{"formula": "Sn4Se3Te", "case": "sheet, +0.75% biaxial strain in its plane", "xc": "HSE12s", "calculated band gap [eV]": 1.49}
{"formula": "Sr2CoO2Cl2", "sg": "#139", "xc": "DFT-HSE06", "remark": "doubtful", "calculated band gap [eV]": 1.63}
{"formula": "PtN2 (platinum nitride)", "sg": "#205", "case": "+1.5% uniaxial strain along [001]", "xc": "vdW-DF-cx", "calculated band gap [eV]": 1.54}
{"formula": "As4Se2S3", "sg": "C2/c", "case": "-3.6% uniaxial strain along [100], other dimensions held", "xc": "MGGAC", "calculated band gap [eV]": 1.17}
{"formula": "Ta-W compound Ta5W2", "sg": "#12", "case": "-0.5% biaxial strain in the (001) plane", "xc": "r2SCAN+SOC", "calculated band gap [eV]": 0.00}
{"formula": "CuC2N3", "sg": "#62", "xc": "DFT-HSE06", "calculated band gap [eV]": 4.14}
{"formula": "Ag2Cu2O3 (silver copper oxide)", "sg": "#141", "case": "at 6 GPa", "xc": "DFT-r2SCAN", "calculated band gap [eV]": 0.00, "expt.": "Ag2Cu2O3 (I41/amd): optical gap 2.2 eV (direct, RF sputtered film)"}
{"formula": "Ti2TaMoC3 (titanium tantalum molybdenum carbide)", "sg": "#1", "xc": "r2SCAN+D3(BJ)-ATM", "calculated band gap [eV]": 0.00}
{"formula": "ZrPdSi (zirconium palladium silicide)", "sg": "#62", "case": "at 2 GPa", "xc": "DFT-HSE06", "calculated band gap [eV]": 0.00}
{"formula": "Zr3TiSe8 (zirconium titanium selenide)", "sg": "#65", "xc": "DFT-HSE06", "calculated band gap [eV]": 0.49}
{"formula": "PbZnS2", "sg": "P3m1", "case": "at 2 GPa", "xc": "HSE06@PBE", "calculated band gap [eV]": 1.31}
{"formula": "Sc6MgZnO2 (scandium magnesium zinc oxide)", "sg": "#225", "case": "+0.8% biaxial strain in the (110) plane", "xc": "HSEsol", "calculated band gap [eV]": 0.00}
{"formula": "Fe2Ru4InGa", "sg": "P4/mmm", "xc": "DFT (LDA)", "calculated band gap [eV]": 0.00}
{"formula": "PdRh3Ni4As2P2", "sg": "#42", "xc": "DFT-HSE06", "calculated band gap [eV]": 0.00}
{"formula": "CB4Cl6O", "sg": "#160", "case": "at 1.5 GPa", "xc": "evGW0@PBEsol", "calculated band gap [eV]": 6.94}
{"formula": "Sr2ScAuS6 (strontium scandium gold sulfide)", "sg": "#225", "xc": "DFT-HSE06", "calculated band gap [eV]": 0.00}
{"formula": "C2N2", "sg": "Pbca", "case": "+2% biaxial strain in the (001) plane, other dimensions held", "xc": "r2SCAN+D4", "calculated band gap [eV]": 5.20}
{"formula": "RbKCu4Cl4I2", "sg": "#6", "xc": "DFT-HSE06", "calculated band gap [eV]": 3.46}
{"formula": "Sr3NbFe2S9 (strontium niobium iron sulfide)", "sg": "#164", "xc": "DFT-HSE06", "calculated band gap [eV]": 0.00}
{"formula": "Ti3S4Te2", "sg": "#12", "case": "on the lattice of Hf3S4Te2", "xc": "HSE06+D3(BJ)", "calculated band gap [eV]": 0.00}
{"formula": "Y3As2Bi", "sg": "P-3m1", "case": "P3m1 order with 33% unlike pairs", "xc": "DFT-r2SCAN", "calculated band gap [eV]": 0.00}
{"formula": "Ti2CrCoPt2Al2", "sg": "#47", "case": "+1.5% uniaxial strain along [100]", "xc": "AM05", "calculated band gap [eV]": 0.00}
{"formula": "Cd4S2SeTe", "sg": "#25", "xc": "DFT-r2SCAN", "calculated band gap [eV]": 0.95}
{"formula": "KUCuS3", "sg": "Cmcm", "xc": "DFT-r2SCAN", "calculated band gap [eV]": 0.00}
{"formula": "B3AlAs4", "sg": "#38", "xc": "B3LYP", "calculated band gap [eV]": 1.86}
{"formula": "ZrS2 (zirconium sulfide)", "sg": "#166", "xc": "HSE06+D3(BJ)", "calculated band gap [eV]": 1.58, "expt.": "ZrS2 (P-3m1): band gap 1.82 eV"}
{"formula": "BaSrFe2O6 (barium strontium iron oxide)", "sg": "#123", "xc": "PBEsol+DMFT", "calculated band gap [eV]": 0.00}
{"formula": "TiSn3SSe7", "sg": "#156", "case": "+1.5% biaxial strain in the (0001) plane, other dimensions held", "xc": "rVV10", "calculated band gap [eV]": 0.00}
{"formula": "Pt-Pd-Hg-In compound PtPdHgIn", "sg": "#47", "case": "at 8 GPa", "xc": "DFT-r2SCAN", "calculated band gap [eV]": 0.00}
{"formula": "BaCu2O2 (barium copper oxide)", "sg": "#141", "xc": "HSE12", "calculated band gap [eV]": 3.08}
{"formula": "Ti-Mo-Al compound Ti3MoAl2", "sg": "#123", "case": "at 2 GPa", "xc": "DFT-PBEsol", "calculated band gap [eV]": 0.00}
{"formula": "Hg4Mg3Se2Te5", "sg": "R3m", "xc": "SOGGA", "calculated band gap [eV]": 0.00}